First-principles data

## wurtzite AlN, nearest-neighbor Nᵢ–Y_Al pair, charge 0, spin 1/2, about Cs symmetry, nucleus: Y with 6 N at 2.16 to 2.86 Å, part of the defect, 2.28 Å from the atom with the most spin
r2SCAN on HSE06 geometries results
remark: the isotropic part lacks core polarization
isotropic HFCC of ⁸⁹Y: 7.16 MHz
⁸⁹Y dipolar hyperfine coupling constant T (A∥ = A_iso + 2T): -6.63 MHz

## rhombohedral Sb₂Te₃, Re_Sb
DD-RSH-CAM results
remark: a lower state may be missing; this method missed its lab check
most positive stable charge: 1 e

## reaction Ni(EtCp)2(g) + 11/2 [AlH(CH3)2]2(g) → NiAl3(s) + 2 Al(EtCp)(CH3)2(g) + 6 Al(CH3)3(g) + 11/2 H2(g)
RPBE//rev-vdW-DF2 results
remark: this method missed its lab check, putting depositions too far uphill
electronic energy change of the reaction, ΔE: 0.23 eV
reaction Gibbs energy at 200 °C with all gaseous species at partial pressures of 1 bar: -4.77 eV
reaction Gibbs energy at 300 °C with all gaseous species at partial pressures of 1 bar: -5.73 eV
reaction Gibbs energy at 400 °C with all gaseous species at partial pressures of 1 bar: -6.69 eV

## TiN [Fm3̄m], Os diffusion by exchange with a vacancy, on the N sublattice, in a pair with one N vacancy
PBEsol on r2SCAN geometries results
remark: the same calculation in r2SCAN missed its lab check
Q at fixed vacancy concentration: 2.34 eV

## amorphous GaZnO_x (Ga/Zn = 5/1), H on metal at an O vacancy holding two H (charge 0)
r²SCAN results
remark: such values missed their lab check, which had only other elements; a learned potential made the glass; some sites include a lasting rearrangement of the glass
magnitude of the ²H quadrupole coupling constant C_Q (e²qQ/h), mean of 4 sites bonded to 1 Ga and 1 Zn: 0.076 MHz

## the reaction Ni(CH2CHCH2)(Cp)* → Ni(CH2CHCH2)* + (Cp)* on Ni/Si-terminated NiSi(111) precovered with 2.6 H per nm², 1.16 nm² cell
harmonic transition-state theory on r2SCAN+rVV10//rev-vdW-DF2 results
remark: the same calculation in rev-vdW-DF2 missed its lab check on clean surfaces' barriers; the layer rearranges into a higher form than its reference, and a lower one may exist; the barrier may be too high, as the path starts above the reactants' lowest state; DFT didn't follow the whole path; may be too fast, as any rise to the separated fragments isn't counted
log10 k_fwd (s⁻¹) at 200 °C: 7.0
log10 k_fwd (s⁻¹) at 300 °C: 8.1
log10 k_fwd (s⁻¹) at 400 °C: 8.9

## an adlayer of Al(CH3) on Rh(100), 1.16 nm² cell
RPBE//rev-vdW-DF2 results
remark: not checked against measurements
mean energy of formation per adsorbate from Al(s), CH₄(g) and H₂(g) at 0.9 per nm²: -1.30 eV
mean energy of formation per adsorbate from Al(s), CH₄(g) and H₂(g) at 6.9 per nm²: -1.34 eV
mean energy of formation per adsorbate from Al(s), CH₄(g) and H₂(g) at 8.6 per nm²: -1.09 eV
mean energy of formation per adsorbate from Al(s), CH₄(g) and H₂(g) at 10.3 per nm²: -0.75 eV

## an N dangling bond (backed by three Ga) with added F near the interface of Al2SiO5 on GaN(0001), 1.2 Å into the GaN from interface 2, the N face, (000-1), of GaN against Al2SiO5
HISS results
remark: one site in one model; shallow levels aren't counted; a lower structure may be missing; the passivant doesn't stay bonded at the defect; the defect moves or rebonds away from this site; its depth differs with its charge
stable charge state at the VBM of GaN: 0.00 e
lowest-energy charge state with the Fermi level at the GaN CBM: -2 e